Simulation summary

PBEsol gives a substitutional tungsten impurity at the boron site in cubic BN (charge state q = 0, spin S = 1/2) (remark: from a small supercell, whose images affect the defect strongly) a distance from W to N (the 2 nearest N) of 1.84 Å and a distance from W to N (the 3rd to 4th nearest N) of 1.95 Å.